POF (P21) (+3.6% uniaxial strain along [001], other dimensions held) was studied in r2SCAN+D3(BJ), where its average electron effective mass equals 2.02 m₀.

CrO2Cl2 (P21, no. 4) was studied in rev-vdW-DF2, where its cell volume per atom equals 21 Å³ per atom.

BaRhCoSn2 (P4/nmm) (on the lattice of BaRhIrSn2) was studied in DFT (LDA) (remark: doubtful), where its density of states within about 0.2 eV of the Fermi energy equals 0.928 states/eV per atom.

Within SCAN, CsCdAlP2 (C2/m, no. 12) is found to have a calculated E_gap of 1.4 eV.

Within TASK, SrB2PtO6 (R-3, no. 148) is found to have an average electron effective mass of 2.37 m₀.

C14H12N2S4 (P-1, no. 2) was studied in rVV10, where its cell volume per atom equals 11 Å³ per atom.

Within PET-OMat-S (machine-learned potential), Pb7SSe4Te2 (R-3m, no. 166) is found to have a second-order elastic constant C44 of 34.65 GPa, a Poisson's ratio (Hill) of 0.287, a longitudinal sound velocity vl (polycrystalline) of 3.046 km/s, a polycrystalline shear wave velocity of 1.665 km/s and a θD^el of 175.9 K.

Nb2MoWSe10 (P-4m2, no. 115) was studied in SCAN, where its density of states within about 0.4 eV of the Fermi energy equals 0.428 states/eV per atom.